Calculated properties

* amorphous In-Ga-Zn oxide (In:Ga:Zn = 3:1:1), O atom (bonded to 3 In and 1 Ga; 3.48 Å from the defect) at an O vacancy (charge 0; the missing O was bonded to 4 In; nearest metals In at 1.8 Å, In at 2.1 Å, In at 2.4 Å, In at 2.6 Å and In at 3.8 Å): r²SCAN (remark: such values missed their lab check; a learned potential made the glass; the sign means little, as η is near 1) C_Q (e²qQ/h) of ¹⁷O 1.85 MHz, EFG asymmetry parameter η 0.99
* β-ZrF4(100) with one ZrF4 adunit, ligand transfer F* + HI → I* + HF, which hands I to the added Zr atom (originally bonded to 6 F), 1.54 nm² cell: r²SCAN+rVV10 iodine-zirconium distance in the transition-state geometry, for the bond that forms 3.12 angstrom, hydrogen-fluorine distance in the transition-state geometry, for the bond that forms 1.30 angstrom, interatomic H-I distance in the activated complex (bond cleaved by the reaction) 1.78 angstrom, interatomic F-Zr distance in the activated complex (bond cleaved by the reaction) 2.05 angstrom, lower limit of the imaginary vibrational frequency at the transition state 435 cm-1
* 3C-SiC in F-43m, Co on Si's site, net spin 1 μB at charge 0 and 2 μB at charge -1, in a metastable form at charge -1: HSE06 transition level ε(0/1−) measured from the VBM 1.38 eV, transition level ε(0/1−) measured down from the CBM 0.85 eV
* Fe on Si's site near the interface of pseudomorphic Si0.75Ge0.25 on Si(001), 2.1 Å into the Si0.75Ge0.25 from interface 1, at a site bonded to 4 Si: HSE06 (remark: one site in one model) energy of the 0/-1 transition level relative to the valence-band edge of Si0.75Ge0.25 0.20 eV, thermodynamic transition level (0/-1), energy below the conduction band edge of Si0.75Ge0.25 0.71 eV, 0/-1 trap level above the silicon valence band edge 0.46 eV, trap level depth E_c − E_t for the 0/-1 transition, relative to E_c of silicon 0.67 eV, energy of the -1/-2 transition level relative to the valence-band edge of Si0.75Ge0.25 0.87 eV, thermodynamic transition level (-1/-2), energy below the conduction band edge of Si0.75Ge0.25 0.04 eV
* monoclinic hafnium(IV) oxide, pair made of a Ta dopant on a Hf site and an Al dopant on a Hf site (Ta_Hf–Al_Hf), charge -1, spin 1/2, about C1 symmetry, nucleus: Hf with 7 O at 2.05 to 2.29 Å, 3.24 Å from the atom with the most spin: HSE06 (remark: hardly checked against measurements for such a metal; the isotropic part lacks core polarization) ¹⁷⁷Hf isotropic hyperfine parameter a_iso -8.75 MHz, ¹⁷⁷Hf anisotropic hyperfine parameter b (A∥ = a + 2b) 0.91 MHz
* a-Ga-Zn-O (cation ratio Ga:Zn = 2:1), O atom (bonded to 2 Ga and 1 Zn; 2.79 Å from the defect) at an O vacancy holding one H (charge +1; as H on metal; the missing O was bonded to 2 Ga and 2 Zn; nearest metals Ga at 1.7 Å, Ga at 2.2 Å, Zn at 2.5 Å, Zn at 2.5 Å and Zn at 2.9 Å): LAK on r²SCAN geometries (remark: such values missed their lab check; a learned potential made the glass) C_Q (e²qQ/h) of ¹⁷O 4.76 MHz
* second intermediate formed when F⁻ cleaves the Si-Si bond of Si(SiH3)F2-SiH3 (cluster model of silicon) in water, 6 further explicit waters, etchant at 1 mol/L, associative path; at this point: with the bond broken and a new group on the center: B3LYP-D4/C-PCM Si(central)–Si(leaving) bond length 4.597 angstrom, Si–O bond distance (new bond) 1.720 angstrom, angle subtended at the central atom by the added group and the leaving group 67 °
* zirconium boride in P6/mmm, #191, AlB2-type structure, in tension along [10-10], other stresses relaxed: r²SCAN shortest B–B bond length at peak stress among bonds present in the unstrained crystal 1.79 angstrom, d_max(B–B) at peak stress over the neighbour pairs of the undeformed lattice 2.16 angstrom, minimum Zr–B distance at maximum stress among atoms that are neighbors in the unstrained crystal 2.57 angstrom, largest separation of initially neighbouring zirconium and boron atoms at the highest stress reached 2.60 angstrom